Simulation summary

PdPt5Ag2 in P2/m by DFT-PBEsol -> calculated band-gap energy 0.00 eV